{"formula": "CuFO", "sg": "C2/m", "xc": "GGA-PBEsol", "magnetic moment [μB/atom]": 0.27}
{"formula": "Al5Sb3Se3", "sg": "Pmm2", "xc": "r²SCAN", "hole mass (harmonic mean over directions) [m_e]": 0.285}